* YMg5 (R32), neutral C interstitial defect, 24-atom cell: DFT (LDA) DOS near E_F (about ±0.4 eV) 0.543 states/eV per atom
* MgCa4Ba (P4/mmm), Pb substitutional on Mg, 1 in 4: hybrid DFT (HSE06) DOS near E_F (about ±0.4 eV) 0.819 states/eV per atom
* AlSc2YC (P4/mmm), neutral Y vacancy, 30-atom cell: DFT-PBEsol DOS near E_F (about ±0.4 eV) 0.608 states/eV per atom
* CuRhSe4 (P2/m): TASK DOS near E_F (about ±0.4 eV) 0.201 states/eV per atom
* In5La3 (Cmcm): DFT (r2SCAN) DOS near E_F (about ±0.4 eV) 0.686 states/eV per atom
* BiZn3Pd12 (P4/mmm): AM05 DOS near E_F (about ±0.4 eV) 0.772 states/eV per atom
* Ni3Pt2Fe3 (Pmmm), neutral Ni vacancy (next to 4 Fe, 4 Ni and 4 Pt), 32-atom cell: DFT (r2SCAN) DOS near E_F (about ±0.4 eV) 0.595 states/eV per atom, spin polarization near the Fermi level -51.88 %, largest single-site spin moment (m_max) 3.324 μB
* AlPd2Sr (R-3m), Ba substitutional on Sr, 1 in 8: HISS DOS near E_F (about ±0.4 eV) 0.366 states/eV per atom
* Zn6AgCu5Sr6 (P-6): HSE12s DOS near E_F (about ±0.4 eV) 0.511 states/eV per atom
* GaHf4AsN2 (P-6m2), neutral native Hf interstitial, 32-atom cell: DFT-PBEsol DOS near E_F (about ±0.4 eV) 0.369 states/eV per atom
* Ga6Ti5Hf (Immm): hybrid DFT (HSE06) DOS near E_F (about ±0.4 eV) 0.476 states/eV per atom
* AgY4 (I4/mmm), neutral Ag vacancy, 25-atom cell: DFT-PBEsol DOS near E_F (about ±0.4 eV) 1.457 states/eV per atom